{"formula": "amorphous InGaZnO4", "case": "O atom (bonded to 1 In and 3 Zn; 3.98 Å from the defect) at an O vacancy (charge +2; the missing O was bonded to 2 In and 2 Zn; nearest metals Zn at 2.2 Å, In at 2.3 Å, In at 2.4 Å, Zn at 2.5 Å and Zn at 3.4 Å)", "xc": "HSE06 on r²SCAN geometries", "remark": "such values missed their lab check; a learned potential made the glass", "¹⁷O quadrupolar coupling constant C_Q [MHz]": 3.51}